Calculations on the reaction B(CH3)3(g) → B(CH3)2* + CH3* (dissociative adsorption; B(CH3)2 goes to the C atom and CH3 to the Si atom) at two bonded surface atoms (bare Si and bare C) on otherwise H-covered (11-20) surface of 4H-SiC (in-plane supercell area 1.07 nm²) with r2SCAN+rVV10 yield a Bader partial charge of the reacting silicon atom at the transition state of 2.80 e and a Bader partial charge of the reacting boron atom at the transition state of 1.96 e.
Calculations on the etch step (*O)3Si(CH3) + HCl(g) → (*O)3SiCl + CH4(g) (HCl replacing CH3) on amorphous SiO2 with a surface Si-CH3 density of 4.1 nm⁻² (scission of the 1.84 Å bond at the Si with starting bonds Si-O 1.61, 1.64, 1.66 Å and Si-C 1.84 Å, in-plane cell area 1.45 nm²) with r2SCAN+rVV10 (remark: one patch of a glass that a learned potential made; one site of one small amorphous model; charges from the smooth valence density) yield a Bader effective charge of the reacting Si atom at the reaction's saddle point of 3.13 e, a Bader effective charge of the reacting C atom at the reaction's saddle point of -0.62 e, a Bader effective charge of the reacting Cl atom at the reaction's saddle point of -0.65 e and a Bader effective charge of the reacting H atom at the reaction's saddle point of 0.20 e.
With r2SCAN+rVV10, we obtain for the reaction NH2* + ethanedithiol → C2H5S2* + NH3 (ethanedithiol = 1,2-ethanedithiol) on amorphous Si3N4 with 4.3 NH2 and 4.3 NH per 100 Å² of surface (in-plane cell area 1.16 nm²) (remark: one patch of a glass that a learned potential made; the saddle covers only part of the step; the slab has a lower form) an atoms-in-molecules (AIM) charge of the reacting Si atom at the transition state of 3.09 e, an atoms-in-molecules (AIM) charge of the reacting N atom at the transition state of -1.41 e, an atoms-in-molecules (AIM) charge of the reacting S atom at the transition state of -0.58 e and an atoms-in-molecules (AIM) charge of the reacting H atom at the transition state of 0.43 e.